* tetragonal Sn₄RhIr [P4/mmm]: PET-OMat-S (machine-learned potential) volume 22.1 Å³ per atom